Within CHGNet 0.3.0 (machine-learned potential), WTiO₄ [Cmmm] (+3.6% [100] uniaxial strain, lateral dimensions fixed) (remark: doubtful: it relaxed to a cell whose proportions differ from the given one's by over 8%) is found to have an energy relative to the unstrained cell of 7.154 meV/atom and a uniaxial stress, positive in tension of 7.200 GPa.

Mn₆FeNi₇ [P4/mmm] ((001) plane strained biaxially by -3%) was studied in GGA-PBE (remark: doubtful), where its energy relative to the unstrained cell equals -1.017 meV/atom.

Within PBE+D3(BJ), Sb2Te3 [R-3m] (+2% biaxial strain in the (0001) plane) is found to have an energy relative to the unstrained cell of 5.278 meV/atom and a mean in-plane stress, positive in tension of 1.326 GPa.

Ba2Fe4S3Se3 [Amm2] (+4.5% shear strain between [010] and [001]) was studied in SevenNet-l3i5 (machine-learned potential), where its energy relative to the unstrained cell equals 1.141 meV/atom and its shear stress equals 0.412 GPa.

rhombohedral antimony ((0001) plane strained biaxially by -2%) was studied in SevenNet-0 (machine-learned potential), where its energy relative to the unstrained cell equals 5.036 meV/atom and its mean in-plane stress, positive in tension equals -1.285 GPa.

Within MACE-MPA-0 (machine-learned potential), AlB2-type vanadium diboride (-3% equibiaxial strain in (0001), other strain components zero) is found to have an energy relative to the unstrained cell of 40.78 meV/atom and a mean in-plane stress, positive in tension of -30.32 GPa.

CrSb₂ (chromium diantimonide) [Pnn2] (-2.4% [010] uniaxial strain) was studied in CHGNet 0.3.0 (machine-learned potential), where its energy relative to the unstrained cell equals 1.003 meV/atom and its uniaxial stress, positive in tension equals -0.637 GPa.

Within PET-MAD-S 1.6 (machine-learned potential), hafnium indium carbide MAX phase [P6₃/mmc] ((0001) plane strained biaxially by +4.5%) is found to have an energy relative to the unstrained cell of 53.43 meV/atom and a mean in-plane stress, positive in tension of 10.50 GPa.

Within SevenNet-0 (machine-learned potential), InGaAl2N4 [Pm] (+2.25% biaxial strain in the (010) plane) is found to have an energy relative to the unstrained cell of 12.72 meV/atom and a mean in-plane stress, positive in tension of 7.337 GPa.

MoCr₂Si₆ [C222] (+1% equibiaxial strain in (001), other strain components zero) was studied in PET-OMat-S (machine-learned potential), where its energy relative to the unstrained cell equals 3.532 meV/atom and its mean in-plane stress, positive in tension equals 4.382 GPa.

Ni2GeSi [P21/m] (+1% biaxial strain in the (001) plane) was studied in MACE-MPA-0 (machine-learned potential), where its energy relative to the unstrained cell equals 1.652 meV/atom and its mean in-plane stress, positive in tension equals 2.026 GPa.

Within PET-OMAD-S (machine-learned potential), ScGa₃Al₂N₆ [Cm] (+0.75% [100] uniaxial strain) is found to have an energy relative to the unstrained cell of 0.436 meV/atom and a uniaxial stress, positive in tension of 1.615 GPa.

ordered Sn₀.₂₅Ge₀.₅₆₂₅Si₀.₁₈₇₅ [Cm] ((100) plane strained biaxially by -1%) was studied in GGA-PBE, where its energy relative to the unstrained cell equals 2.269 meV/atom and its mean in-plane stress, positive in tension equals -1.327 GPa.

Within GGA-PBEsol, ordered MgS₀.₂₅Se₀.₂₅Te₀.₅ [P4̄2m] ((001) plane strained biaxially by +1%) is found to have an energy relative to the unstrained cell of 0.633 meV/atom and a mean in-plane stress, positive in tension of 0.354 GPa.

Within rev-vdW-DF2, CdPbSSe [R3m] (+2% equibiaxial strain in (101̄0), other strain components zero) is found to have an energy relative to the unstrained cell of 7.620 meV/atom and a mean in-plane stress, positive in tension of 2.215 GPa.

Within MACE-MPA-0 (machine-learned potential), ordered Mg₀.₃₇₅Cd₀.₆₂₅ [P3m1] (+3% [11̄00] uniaxial strain) is found to have an energy relative to the unstrained cell of 1.374 meV/atom and a uniaxial stress, positive in tension of 0.667 GPa.

paraelectric lithium niobate [R3̄c] ((0001) plane strained biaxially by -1.5%) was studied in rev-vdW-DF2, where its energy relative to the unstrained cell equals 4.284 meV/atom and its mean in-plane stress, positive in tension equals -4.236 GPa.

Within PBE+D3(BJ), NbWMo₂S₈ [Cm] (-2.4% [010] uniaxial strain) is found to have an energy relative to the unstrained cell of 7.178 meV/atom and a uniaxial stress, positive in tension of -5.412 GPa.

Within PET-OMAD-S (machine-learned potential), fluorite-type lead(II) fluoride ((001) plane strained biaxially by +2.4%) is found to have an energy relative to the unstrained cell of 5.699 meV/atom and a mean in-plane stress, positive in tension of 2.308 GPa.

Within GGA-PBE, α-cristobalite silica [P4₃2₁2] (-2% [110] uniaxial strain) is found to have an energy relative to the unstrained cell of 1.246 meV/atom and a uniaxial stress, positive in tension of -1.087 GPa.

PtCu [P4mm] (-4.5% [100] uniaxial strain, lateral dimensions fixed) was studied in MEAM (force field), where its energy relative to the unstrained cell equals 29.00 meV/atom and its uniaxial stress, positive in tension equals -16.77 GPa.

ordered Ga₀.₇₅Al₀.₂₅As₀.₇₅Sb₀.₂₅ [Cm] (+0.8% [001] uniaxial strain) was studied in GGA-PBEsol, where its energy relative to the unstrained cell equals 0.447 meV/atom and its uniaxial stress, positive in tension equals 0.805 GPa.

HfZrS2Se2 [Pm] (+2.4% uniaxial strain along [010]) was studied in PBE+D3(BJ), where its energy relative to the unstrained cell equals 4.737 meV/atom and its uniaxial stress, positive in tension equals 2.756 GPa.

Within PET-OMat-S+D3(BJ) (machine-learned potential), SrLaGaO4 [I4mm] (-1.5% biaxial strain in the (110) plane) is found to have an energy relative to the unstrained cell of 5.251 meV/atom and a mean in-plane stress, positive in tension of -4.325 GPa.